Calculated properties

Nb3Mo3SnGe [R3] by r²SCAN → resistivity ρ at 300 K 58 μΩ cm
Ir2Pd3 [C2/m] by LDA → calculated band gap 0.0 eV